Calculated properties

HISS run on GaN, Cd substituting for Ga (Cd_Ga), total magnetic moment 1 μB for q = 0 and 0 μB for q = -1 (remark: this method missed its lab check) finished: transition level ε(0/1−) measured from the VBM = 0.75 eV, transition level ε(0/1−) measured down from the CBM = 3.31 eV [experiment: GaN (P63mc): defect level above the valence band 550 meV (for Cd, acceptor on Ga site, low concentration); GaN (wurtzite, P63mc): defect level above the valence band 0.55 eV (for Cd, acceptor, Ga site)]
HSE run on polar orthorhombic ZrO2, Cl substituting for O (Cl_O), Wyckoff 4a site, coordinated by 3 Zr and 1 O, mean neighbour distance 2.23 Å (remark: the carriers may be the host's own; may be too deep; a charge may not be stable; the host's gap may be too narrow; this method missed its lab check) finished: transition level ε(1+/0) measured from the VBM = 4.97 eV, transition level ε(1+/0) measured down from the CBM = 0.56 eV, transition level ε(0/1−) measured from the VBM = 4.97 eV, transition level ε(0/1−) measured down from the CBM = 0.56 eV
dielectric-dependent range-separated hybrid r2SCAN run on Au adatom on freestanding monolayer β-antimonene (remark: such values missed their lab check) finished: transition level ε(1+/0) measured from the VBM = 0.62 eV, transition level ε(1+/0) measured down from the CBM = 1.90 eV, vacuum-aligned ε(+1/0) = -5.00 eV, transition level ε(0/1−) measured from the VBM = 1.50 eV, transition level ε(0/1−) measured down from the CBM = 1.03 eV, vacuum-aligned ε(0/-1) = -4.13 eV
dielectric-dependent range-separated hybrid r2SCAN run on Mo-for-B substitution in a suspended h-BN monolayer (remark: the electrons may not be bound; such values missed their lab check) finished: transition level ε(0/1−) measured from the VBM = 6.33 eV, vacuum-aligned ε(0/-1) = -1.51 eV
DD-r2SCAN run on monoclinic HfO2 (P21/c), interstitial F, net spin 2 μB at charge +1 and 1 μB at charge 0, in a metastable form at charge 0 (remark: the same atoms are lower as another defect) finished: transition level ε(1+/0) measured from the VBM = 1.09 eV, transition level ε(1+/0) measured down from the CBM = 5.50 eV
DD-r2SCAN run on zinc-blende SiGe (F-43m), S on Si's site, an ordered alloy, in its lowest form at each charge (remark: not checked against measurements) finished: transition level ε(1+/0) measured from the VBM = 0.68 eV, d(E_T − E_V)/dp, +1/0 level = 0 meV/GPa, shift per unit pressure of the (+1/0) trap depth measured from the conduction band edge, E_C − E_T = -16 meV/GPa
r²SCAN run on rutile SnO2 (P42/mnm, tetragonal), N substituting for O neighboring N substituting for O (N_O–N_O), most favourable atomic arrangement for each defect charge (remark: its two charges lie on unlike sites or axes; not checked against measurements) finished: transition level ε(2+/0) measured from the VBM = 0.99 eV, d(E_T − E_V)/dp, +2/0 level = 0 meV/GPa, shift per unit pressure of the (+2/0) trap depth measured from the conduction band edge, E_C − E_T = 53 meV/GPa
HISS run on alpha-quartz SiO2, N interstitial (N_i), total magnetic moment 0 μB for q = +1 and 1 μB for q = 0 (remark: this method missed its lab check) finished: transition level ε(1+/0) measured from the VBM = 2.87 eV, transition level ε(1+/0) measured down from the CBM = 6.10 eV
DD-RSH-CAM run on corundum-type Ga2O3, N interstitial (N_i) (remark: a lower state may be missing; a charge may not be stable; the host's gap may be too wide; this method missed its lab check) finished: transition level ε(1−/3−) measured from the VBM = 5.84 eV, transition level ε(1−/3−) measured down from the CBM = 0.07 eV
DD-RSH-CAM run on ZnInGaO4 (R3m, rhombohedral), Nb substituting for In (Nb_In) (remark: less sure for a partly filled d or f shell; the host's gap may be too wide) finished: transition level ε(2+/1+) measured from the VBM = 3.79 eV, transition level ε(2+/1+) measured down from the CBM = 0.68 eV
r2SCAN+rVV10+SOC run on Zr on N's site in free-standing monolayer ZrNCl (β) (remark: the same atoms are lower as another defect; such values missed their lab check) finished: transition level ε(2+/1+) measured from the VBM = 1.00 eV, transition level ε(2+/1+) measured down from the CBM = 1.19 eV, vacuum-aligned ε(+2/+1) = -5.95 eV
DD-RSH-CAM run on Pb2ZrTiO6 (R3m), interstitial Si (remark: a lower state may be missing; this method missed its lab check) finished: transition level ε(4+/2+) measured from the VBM = 3.37 eV, transition level ε(4+/2+) measured down from the CBM = 1.02 eV
HSE run on wurtzite AlN (P63mc), Ru on Al's site (remark: less sure for a partly filled d or f shell; a charge may not be stable; the host's gap may be too narrow) finished: transition level ε(2−/3−) measured from the VBM = 5.57 eV, transition level ε(2−/3−) measured down from the CBM = 0.03 eV
r²SCAN run on MgO, Zr substituting for Mg (Zr_Mg), most favourable atomic arrangement for each defect charge (remark: not checked against measurements) finished: transition level ε(2+/1+) measured from the VBM = 4.18 eV, d(E_T − E_V)/dp, +2/+1 level = -6 meV/GPa, shift per unit pressure of the (+2/+1) trap depth measured from the conduction band edge, E_C − E_T = 67 meV/GPa
G0W0 from r2SCAN + r2SCAN relaxation energies run on B-Ta2O5 (C2/c), interstitial Pd (remark: a lower state may be missing; less sure for a partly filled d or f shell; an unsure finite-size correction; the host's gap is unsure; not converged with the cell's size; not checked against measurements) finished: transition level ε(4+/3+) measured from the VBM = 1.73 eV
r²SCAN run on interstitial oxygen in amorphous indium gallium zinc oxide (In:Ga:Zn = 1:1:4), at a site where it rests at charge 0 as a peroxide ion, with O bonded to Zn at 1.94 Å, Zn at 2.02 Å, Zn at 2.26 Å, and O bonded to In at 2.11 Å, In at 2.19 Å (remark: a learned potential made the glass; not checked against measurements, and a related check on crystals missed; one site in one model) finished: transition level ε(0/2−) measured from the VBM = 0.58 eV
r2SCAN with HSE06 band edges run on rhombohedral LaAlO3 (R-3c, rhombohedral), Ru substituting for Al (Ru_Al) (remark: less sure for a partly filled d or f shell; r2SCAN misplaces the host's 4f levels; the host's gap may be too narrow) finished: transition level ε(2+/1+) measured from the VBM = 2.15 eV, transition level ε(2+/1+) measured down from the CBM = 3.17 eV, transition level ε(1+/0) measured from the VBM = 2.75 eV, transition level ε(1+/0) measured down from the CBM = 2.57 eV, transition level ε(0/1−) measured from the VBM = 3.42 eV, transition level ε(0/1−) measured down from the CBM = 1.90 eV
HSE run on ZnTe (F-43m), Co on Zn's site (remark: spin-orbit coupling matters here, and is left out; less sure for a partly filled d or f shell; this method missed its lab check) finished: transition level ε(0/1−) measured from the VBM = 1.57 eV, transition level ε(0/1−) measured down from the CBM = 0.75 eV
HISS run on beta-Si3N4 (P63/m), vacancy of N next to a vacancy of Si, on the N site with 3 Si neighbours at a mean 1.74 Å, net spin 0 μB at charge -1 and 1 μB at charge -2, in a metastable form at charge -2 (remark: one charge is never the lowest (negative U); this method missed its lab check) finished: transition level ε(1−/2−) measured from the VBM = 3.07 eV, transition level ε(1−/2−) measured down from the CBM = 3.55 eV
G0W0 from r2SCAN + r2SCAN relaxation energies run on cubic SrTiO3, Mo substituting for Sr (Mo_Sr) (remark: less sure for a partly filled d or f shell; a charge may not be stable; the host's gap is unsure; not converged with the cell's size; not checked against measurements) finished: transition level ε(4+/3+) measured from the VBM = 1.95 eV
r2SCAN with HSE06 band edges + a polaron self-interaction correction run on c-In2O3, B substituting for In (B_In), substitutional on Wyckoff letter d (multiplicity 24), surrounded by 6 oxygen atoms averaging 2.19 Å away (remark: the carriers may be the host's own; a charge may not be stable; the host's gap may be too narrow; the carriers probably lie mostly on the host's atoms) finished: transition level ε(2+/1+) measured from the VBM = 0.93 eV, transition level ε(2+/1+) measured down from the CBM = 1.68 eV
r2SCAN with HSE06 band edges run on Al7BN8 (Cm, monoclinic), Mo substituting for B (Mo_B), chemically ordered alloy (remark: less sure for a partly filled d or f shell; an unsure finite-size correction; the host's gap may be too narrow) finished: transition level ε(3+/2+) measured from the VBM = 1.03 eV, transition level ε(3+/2+) measured down from the CBM = 4.05 eV
HSE run on hafnium atom replacing tungsten in a free-standing 2H-WSe2 monolayer (remark: such values missed their lab check) finished: transition level ε(1−/2−) measured from the VBM = 1.58 eV, transition level ε(1−/2−) measured down from the CBM = 0.50 eV, vacuum-aligned ε(-1/-2) = -3.90 eV
r2SCAN+rVV10 run on free-standing 2H-MoS2 monolayer with an B interstitial inside the layer (remark: the same atoms are lower as another defect; such values missed their lab check) finished: transition level ε(1+/0) measured from the VBM = 0.95 eV, transition level ε(1+/0) measured down from the CBM = 0.82 eV, vacuum-aligned ε(+1/0) = -5.21 eV, transition level ε(0/1−) measured from the VBM = 1.62 eV, transition level ε(0/1−) measured down from the CBM = 0.15 eV, vacuum-aligned ε(0/-1) = -4.54 eV